DFT results

r²SCAN predicts that Ti3NiRhIrGa3 (P-6) (remark: metallic, and in good metals electrons carry most of the heat) has a bulk-to-shear modulus ratio of 2.01, a speed of longitudinal sound waves of 5.78 km/s, a transverse wave speed cT of 3.16 km/s, a mean sound velocity vm of 3.52 km/s, a θ_Debye of 430 K and a κ_min of 1.1 W/(m K).
r²SCAN+U gives Y3Mn2Sb3O14 (R-3m) a CBM effective mass of 0.42 m_e.